1. Cs2SiCl5Br (I4mm): DFT-PBEsol electron band mass 0.60 mₑ
2. ordered Mg0.5Hg0.25Zn0.25Se0.25Te0.75 (Pmm2): DFT-PBEsol hole eff. mass (directional harmonic avg.) 0.233 mₑ, isotropic shear modulus μ (Hill approximation) 14.77 GPa, VRH Young's modulus 39.78 GPa, Voigt-Reuss-Hill Poisson ratio ν_VRH 0.346, polycrystalline longitudinal elastic wave velocity vl 3.454 km/s